DFT results

formula; case; functional; remark; O 1s core-level shift (CLS) from the mean O binding energy in the pristine film [eV]
amorphous InGaZnO4 (a-InGaZnO4); O atom (neighbours Ga at 1.92 Å (which has 5 O), Zn at 1.97 Å (4 O), Zn at 2.06 Å (5 O), In at 2.18 Å (5 O)), defect-free, quenched sample 8; LAK ΔSCF on r2SCAN geometries; "not checked against measurements; a learned potential made the glass"; 0.06